First-principles data

According to transition-state theory on rev-vdW-DF2//r²SCAN+rVV10 (no better than guessing on published processes), the initial uptake of bis(ethylcyclopentadienyl)ruthenium after the inhibitor methoxytrimethylsilane (100 Pa; a layer with a one-molecule gap in each cell wherever it stays) on bare Ru(0001) versus methylated amorphous SiO2 (a model of SiOCH), with 2.8 Si-CH3 and 1.4 OH per nm² (precursor at 10 Pa) (remark: this method missed its lab check on sticking probabilities; first steps on ideal surfaces, not a film's selectivity; one patch of a glass that a learned potential made; the limits are for a further step that takes 1 s or no time; the slab may have a lower form; this approach missed its lab check on selectivity; uptake on Ru(0001) is rough; uptake on SiOCH may be too high) has a lower bound on log10 of the ratio of uptake rates, Ru(0001) to SiOCH, at 150 °C of 15.2 and an upper limit of the log10 uptake-rate ratio Ru(0001)/SiOCH at 150 °C of 18.1.